Ti₆Ga₂O (Fm3̄m) by optB86b-vdW (remark: doubtful: it includes the strain energy of another functional's geometry) → formation energy per atom -0.95 eV per atom